{"formula": "W3B2", "sg": "P4/mbm", "xc": "DFT (r2SCAN)", "shear modulus [GPa]": 195, "Young's modulus [GPa]": 493}
{"formula": "MgHg3Te4", "sg": "P-43m", "xc": "r2SCAN+rVV10", "shear modulus [GPa]": 13, "Young's modulus [GPa]": 36}